Simulation summary

Compound & Space group & Method & Result \\
\hline
barium cadmium oxide (BaCdO$_2$) & I$\bar{4}$2d, no. 122 & r2SCAN & enthalpy of formation -1.96 eV/atom \\
cesium sodium osmium oxide (Cs$_2$NaOsO$_6$) & P1, no. 1 & HSE06 & calculated band gap 2.84 eV \\